Computed values

Q: What does r2SCAN+rVV10 give for an isolated slab with 6 metal-atom layers built from bulk P21/c HfO2 in the (001) orientation (2×1 cell, bare, 1 La on Hf sites and 1 F on O sites per 53 Å² cell, dopants in the outermost cation layer) (remark: not checked against measurements)?
A: The distance between the closest pair of La and F atoms is 2.72 Å and the average bond vector change in regions remote from the dopants is 0.01 Å.

Task: estimate the r2SCAN+rVV10 result for an unsupported (101) nanosheet comprising 6 cationic layers of t-ZrO2 (P42/nmc) (indexed on a 3.6 × 3.6 × 5.2 Å cell, clean, co-doped with 1 La for Zr and 1 F for O per 45 Å² cell in the outermost cation layer) (remark: not checked against measurements).
Answer: distance between the closest pair of La and F atoms 3.65 Å and average bond vector change in regions remote from the dopants 0.01 Å